DFT results

Task: estimate the r²SCAN result for HfMoP (P-62m).
Answer: bulk modulus 216 GPa